First-principles data

Compound; Space group; Case; Theory; Result
CsVCl6(010) surface; C2/m; thickness t = 6.9 Å; HSE03; computed band gap 1.89 eV
Rh3CoGa4; P4/mmm; -; BEEF-vdW; net moment 0.06 μB per atom